Simulation summary

## ThPd2Si2 (I4/mmm), (100) surface, 10.4 Å film
r2SCAN results
surface energy: 1.75 J/m2